Within HSE06 on r2SCAN+rVV10 geometries, a freestanding HfO₂ membrane with (100) faces and 8 cation layers, derived from the tetragonal P42/nmc polymorph (each surface loses 1 O per 37 Å² cell and gains 2 F per O lost, hkl referred to a 3.6 × 3.6 × 5.2 Å cell) (remark: this method missed its lab check; it may have no barrier to the lower form; only metastable; the k-mesh can miss a band edge) is found to have an ionisation energy (from the bulk band edge, face with the higher vacuum level) of 10.08 eV and an ionisation energy (from the bulk band edge, face with the lower vacuum level) of 9.43 eV.

Within r2SCAN+rVV10, an isolated slab with 5 metal-atom layers built from bulk P21/c ZrO₂ in the (111) orientation (under -3% biaxial strain, clean surfaces) (remark: the same calculation in HSE06 missed its lab check; the k-mesh can miss a band edge) is found to have an ionisation energy (from the bulk band edge, mean of both faces) of 7.55 eV.

a free-standing (001) film of 2 cation layers cut from monoclinic (P21/c) Hf0.5Zr0.5O2 (Hf and Zr in alternate planes, with 2 × (O replaced by 2 F) on each face per 27 Å² cell) was studied in r2SCAN+rVV10 (remark: the same calculation in HSE06 missed its lab check; the k-mesh can miss a band edge), where its ionisation energy (from the bulk band edge, face with the higher vacuum level) equals 9.80 eV and its ionisation energy (from the bulk band edge, face with the lower vacuum level) equals 9.69 eV.